Simulation summary

Q: What does PET-OMat-S (machine-learned potential) give for ClIn2Sb in Pmn21 (remark: without LO-TO splitting)?
A: The highest phonon wavenumber at q = 0 (without LO–TO splitting) is 201 cm^-1.

Q: What does HSE06@PBE give for lithium metathiogermanate in Cc?
A: The calculated band gap is 3.42 eV.

Q: What does r2SCAN give for GeSb2Se2Te2 in Imm2 (at 2 GPa)?
A: The distance from Se to its farthest first-shell neighbor is 3.013 Å and the ΔV/V is -5.016 %.

Q: What does LDA give for a sheet of indium monoselenide (remark: without LO-TO splitting)?
A: The highest phonon wavenumber at q = 0 (without LO–TO splitting) is 235 cm^-1.

Task: estimate the r2SCAN result for K2NbO6Ta in R3m (under biaxial strain of -2.25% in the (0001) plane, other dimensions fixed) (remark: doubtful: the cell may not be fully relaxed).
Answer: conduction-band effective mass 0.39 mₑ

Q: What does WC give for HfNiSi2 in Pmn21?
A: The density of states within about 0.2 eV of the Fermi energy is 0.296 states/eV per atom.

Q: What does r²SCAN+rVV10 give for BGaN2 in Aem2?
A: The V/N is 10.6 Å3/atom.

Q: What does PBE+U give for DyGd2Au2Ga9 in C2/m?
A: The formation energy is -0.53 eV per atom.

Q: What does PBEsol give for K3O8Ta in I-42m (ε_biax = +0.75% in the (001) plane)?
A: The E_strain is 0.527 meV per atom and the average in-plane normal stress (+ tensile, − compressive) is 0.707 GPa.

Task: estimate the PBE+D3(BJ) result for Br3Cl3Ir2 in Pm.
Answer: theoretical density 5.754 g/cm³, average nearest-neighbor distance ⟨dNN⟩ 2.419 Å, unit-cell edge length a 6.207 Å, unit-cell parameter b 6.336 Å, c-axis lattice parameter 10.72 Å and conventional unit-cell parameter β 90.93 deg

Q: What does r2SCAN give for Hf2LaNaO6 in I-42m (ε_biax = +2% in the (110) plane) (remark: doubtful)?
A: The conduction-band effective mass is 1.34 mₑ.

Q: What does PBE give for LaO6Sb2Sc in R3m (remark: doubtful)?
A: The harmonic mean of the directional hole effective masses is 2.656 mₑ.

Q: What does r²SCAN+rVV10 give for Hf2O8VW in Cmmm?
A: The formation energy is -3.08 eV per atom.

Q: What does LDA give for Al3As2Sb in P3m1?
A: The harmonic mean of the directional hole effective masses is 0.266 mₑ.

Task: estimate the PBEsol result for B2 nickel monoaluminide in Pm-3m (under biaxial strain of +1.6% in the (110) plane, other dimensions fixed).
Answer: average nearest-neighbor distance ⟨dNN⟩ 2.493 Å, minimum distance from Al to its nearest neighbors 2.493 Å and distance from Al to its farthest first-shell neighbor 2.519 Å

Q: What does MACE-MPA-0 (machine-learned potential) give for CdHg2Mg2Te5 in I-4m2?
A: The formation energy is -0.53 eV per atom.